Calculated properties

1. V2W2S7Te in P3m1: r2SCAN+D3(BJ) density of states within about 0.4 eV of the Fermi energy 0.187 states/eV per atom, spin polarization P close to the Fermi level -46.70 %, largest atomic spin magnetic moment 1.000 μB